At the RPBE//rev-vdW-DF2 level, the reaction Ru(PhEt)(chd)* → Ru(chd)* + PhEt* on Ru(0001) precovered with 7.5 O per nm² (1.59 nm² cell, PhEt: ethylbenzene, chd: 1,3-cyclohexadiene) (remark: the clean surface's value is doubtful) shows a transition-state destabilization relative to the clean surface, both energies referenced to the gas (positive = less stable) of -0.77 eV.